Computed values

1. Cu₃PS₄ [Pmn2₁, no. 31], Sb_S (site 2 of 3), with 6.25% antimony: r²SCAN theoretical largest energy gap near the Fermi level 0.709 eV, theoretical energy gap between occupied and unoccupied states 0.000 eV
2. Ga₂In₃Mg₄ [C2/m, no. 12]: HSE06 density of states within about 0.4 eV of the Fermi energy 0.329 states/eV per atom
3. Ni₂La₃Si₃ [Cmcm, no. 63]: N12 (remark: doubtful: it includes the strain energy of another functional's geometry) formation energy -0.80 eV per atom
4. Ni₄Pd₃Co₂ [C2/m, no. 12]: GGA-PBEsol a 10.81 Å, b-axis lattice constant 3.612 Å, c-axis length 5.777 Å, D_calc 10.38 g cm⁻³, avg. NN distance r_NN 2.467 Å, angle β between the conventional lattice vectors a and c 107.6 deg